First-principles data

(101) surface of α-cristobalite SiO₂ at a coverage of 4.9 OCH₃ nm⁻², reaction BuSH → SBu* + H* (by S-H scission, opening one of the surface's Si-O bonds; BuSH = butanethiol), surface cell area 1.63 nm²; HSE06-D3(BJ)//r2SCAN+rVV10 (remark: r2SCAN+rVV10 missed its lab check on barriers); activation barrier (from the adsorbed state) 1.95 eV; transition-state energy (relative to the separated reactants) 1.44 eV
clean Si(001) (2×1) with two atomic layers of Ge on top, reaction SiH2Cl2(g) → SiH2Cl* + Cl* (dissociative adsorption; the two halves go to facing atoms of two dimer rows) at whichever two nearby dimer atoms give the lowest path (bare Ge and bare Ge), 2.36 nm² supercell; r2SCAN+rVV10 (remark: this method missed its lab check on barriers; no saddle was found; the barrier from the intact adsorbed state is unknown); activation barrier (from the start of the path) 0.00 eV
pristine TiN(100), reaction EtSH → SEt* + H* (by S-H scission, with the H going to the surface's N; EtSH = ethanethiol), surface cell area 1.16 nm²; RPBE//r2SCAN+rVV10 (remark: r2SCAN+rVV10 missed its lab check on barriers); activation barrier (from the adsorbed state) 0.32 eV; transition-state energy (relative to the separated reactants) 0.37 eV
otherwise H-terminated Si(001)-(2×1) with rebonded SB steps, reaction Ge2H6(g) → GeH3* + GeH3* (dissociative adsorption) at the two atoms of the upper terrace's last dimer (bare Si and bare Si), 4.73 nm² supercell; HSE06-D3(BJ)//r2SCAN+rVV10 (remark: r2SCAN+rVV10 missed its lab check on barriers); activation barrier (from the adsorbed state) 0.56 eV; transition-state energy (relative to the separated reactants) 0.03 eV; overall barrier (largest rise from any state to a later one) 0.56 eV
amorphous HfO₂ surface with an OH density of 6.7 nm⁻², reaction [C2H5O]* + Hf(OtBu)4 → OtBu* + [C2H5O]Hf(OtBu)3 (Hf(OtBu)4 = tetrakis(tert-butoxo)hafnium) at a full inhibitor layer of ethanol (bound by EtOH + OH* → C2H5O* + H2O; 5.9 per nm²), surface cell area 1.19 nm²; HSE06-D3(BJ)//r2SCAN+rVV10 (remark: not checked against measurements; crowded by its periodic images; from a constrained structure, not a true saddle; one patch of a glass that a learned potential made; the constraint may raise the top); activation barrier (from the adsorbed state) 3.16 eV
clean (111) facet of Cu, reaction imidazole → N2C3H3* + H* (by N-H scission), surface cell area 0.88 nm²; r2SCAN+rVV10 (remark: this method missed its lab check on barriers); activation barrier (from the adsorbed state) 1.26 eV; transition-state energy (relative to the separated reactants) 0.23 eV
otherwise hydrogen-covered 4H-SiC(0001), reaction SiH2Cl2(g) → SiH2Cl* + Cl* (dissociative adsorption) at two neighbouring top atoms (bare Si and bare Si), 0.98 nm² supercell; r2SCAN+rVV10 (remark: this method missed its lab check on barriers; a spin crossing wasn't calculated; its electronic state is in doubt); activation barrier (from the adsorbed state) 0.14 eV; transition-state energy (relative to the separated reactants) -0.15 eV; reverse barrier 2.88 eV; overall barrier (largest rise from any state to a later one) 0.14 eV
OH-terminated amorphous InGaZnO₄ (6.9 OH nm⁻²), reaction O-H* + SnMe4 → O-SnMe3* + CH4 (first ligand exchange), cell area 1.16 nm²; RPBE//r2SCAN+rVV10 (remark: r2SCAN+rVV10 missed its lab check on barriers; one patch of a glass that a learned potential made); activation barrier (from the adsorbed state) 1.12 eV; transition-state energy (relative to the separated reactants) 1.62 eV; reverse barrier (from the adsorbed products) 1.53 eV; overall barrier (largest rise from any state to a later one, desorption included) 1.62 eV
clean InAs(110), reaction Zn (adatom) + In (top layer) → Zn (top layer) + In (adatom) (an adatom's exchange into the top layer), 1.57 nm² cell; RPBE//r2SCAN+rVV10 (remark: not checked against measurements); activation barrier 0.92 eV; reverse barrier 1.24 eV
β-Si₃N₄(0001) with surface group densities of 6.0 nm⁻² for NH₂ and 6.0 nm⁻² for NH, etch step (*N)2(*NH)Si(CF3) + HCl(g) → (*N)2(*NH)SiCl + CHF3(g) (HCl replacing CF3), cell area 1.50 nm²; rev-vdW-DF2//r2SCAN+rVV10 (remark: r2SCAN+rVV10 missed its lab check on barriers); activation barrier (from the adsorbed state) 2.04 eV; transition-state energy (relative to the separated reactants) 1.84 eV; reverse barrier (from the adsorbed products) 3.31 eV
H/GaN(0001), with the reaction site excluded from the H coverage, reaction AlCH3(g) + NH2* → NH(AlH(CH3))* (insertion in a surface bond) at a surface Ga atom, H on 3 of every 4 surface atoms, including a neighbouring Ga, 1.05 nm² slab cell; rev-vdW-DF2//r2SCAN+rVV10 (remark: not checked against measurements; a higher saddle may lie on the way; the surface rearranged as it relaxed); activation barrier (from the adsorbed state) 1.84 eV; transition-state energy (relative to the separated reactants) -1.62 eV; reverse barrier 1.44 eV
otherwise H-terminated Ge(001)-2×1 with −3.0% in-plane strain, reaction Cl* + H* → HCl(g) (recombinative desorption) at the two atoms of one dimer (Ge-Cl and Ge-H), 2.41 nm² supercell; HSE06-D3(BJ)//r2SCAN+rVV10 with a ωB97M-V cluster correction (remark: r2SCAN+rVV10 missed its lab check on barriers); activation barrier 1.98 eV; reverse barrier (from the adsorbed products) 0.16 eV; overall barrier (largest rise from any state to a later one, desorption included) 2.13 eV
amorphous AlOF model, ligand transfer F* + AlCl(CH3)2 → Cl* + AlF(CH3)2, which hands Cl to a top Al atom (originally bonded to 4 F and 2 O), 1.39 nm² supercell; HSE06-D3(BJ)//r2SCAN+rVV10 (remark: r2SCAN+rVV10 missed its lab check on barriers; a higher saddle may lie on the way; a lower path may exist; one site of one small amorphous model; the barrier may be largely the molecule's release from another site; the starting site has a lower form); activation barrier (from the adsorbed state) 1.74 eV; transition-state energy (relative to the separated reactants) 0.03 eV; reverse barrier (from the adsorbed products) 2.02 eV; overall barrier (largest rise from any state to a later one, desorption included) 2.17 eV